DFT results

Compound, Space group, System, Method, Remark, Result, experiment
perovskite SrSnO₃, Pnma, "substitutional Ba on the Sr site, 1 out of 8", optB88-vdW, -, computed largest energy gap near the Fermi level 1.889 eV; computed HOMO-LUMO gap 1.889 eV, "undoped SrSnO3 (perovskite, Pnma): optical gap = 4.06 eV"
Ca₂Pt₃PdSi₄, C222, "neutral Pt monovacancy (5-fold site), relative to the pure elements, supercell of 30 atoms", r²SCAN, doubtful, energy of formation 3.37 eV, -